Simulation summary

r2SCAN with HSE06 band edges run on RhF3 (R-3c), interstitial Cu, in the growth that favours it most (remark: further charges may be stable) finished: formation energy (EF = Eg/2) = 2.41 eV
r2SCAN with HSE06 band edges run on Cu2HgSiSe2S2 (Fmm2), Al on Si's site, in the growth that favours it most finished: formation energy (EF = Eg/2) = 0.60 eV